First-principles data

HSE06 on r2SCAN geometries predicts that an In atom (bonded to 6 O; 3.22 Å from the defect) at interstitial H (charge -1; as H on metal; nearest metals Ga at 1.7 Å, Zn at 1.8 Å, Zn at 2.6 Å, In at 3.0 Å and Ga at 3.1 Å) in a-InGaZnO4 model prepared by cooling at 270 K/ps (remark: such values missed their lab check, which had only other elements; a learned potential made the glass; usually not the lowest form at this charge) has a C_Q(¹¹⁵In) of -193 MHz.
r2SCAN+rVV10 gives acetylacetone (enol) adsorbed on bare monoclinic HfO2(001) (molecular adsorbate, areal density 0.95 nm⁻²) (remark: the surface is metastable, as it has a lower form; at best metastable, as a reacted form is lower in r2SCAN+rVV10; a bond of the surface opens) a deformation energy of the surface of 1.71 eV, an adsorbate strain energy (distortion/interaction analysis) of 2.50 eV, an interaction energy of the deformed adsorbate and surface of -7.04 eV and a change in nonlocal dispersion energy on adsorption of -0.55 eV.